Calculated properties

Crystal & Symmetry & Case & Method & Remark & Result \\
\hline
gaseous As(CF3)3 & - & name: tris(trifluoromethyl)arsine & PBE0-D3(BJ)//ωB97X-D3(BJ) & not checked against measurements & adiabatic electron affinity (EA_a) 0.86 eV; vertical detachment energy of the anion 2.90 eV \\
P substituting for Al at the coincidence interface of NiAl(110) with Si-terminated 3C-SiC(111) & - & one solute atom per 1.16 nm², matched at 10:14 surface cells, rotated by 10.9°, SiC strained by 1.4% and -0.6% & RPBE & not checked against measurements; an idealized interface, with no sites tried inside the SiC & impurity segregation energy at the most favourable site with respect to a substitutional lattice site in bulk NiAl (negative = exothermic) -1.05 eV \\
metal-ferroelectric-metal stack of (001)-oriented P4mm PbTiO₃ and Pt(001) electrodes at zero bias & - & 17 cation planes thick, ending in TiO2, fcc Pt strained to fit the film, abrupt single-domain model, with Hf in place of all the outermost cations at its top interface, polarized toward the top interface & RPBE on r2SCAN+rVV10 geometries & the same calculation in HSE06 missed its lab check & EC − EF at the interface that the polarisation points away from 0.94 eV; φBn at the interface where P points from the film into the electrode 1.48 eV; hole Schottky barrier height with polarization pointing away from the interface 0.88 eV; Schottky barrier for holes ΦBp (P toward the contact) 0.34 eV \\
tetragonal MoSi₂ (molybdenum disilicide) & I4/mmm, No. 139 & free-standing (110) nanofilm (thickness 1.81 nm), 8 atomic layers & PBEsol + non-self-consistent spin-orbit coupling on rescaled r2SCAN geometries & - & DOS at EF 0.350 states/(eV atom) \\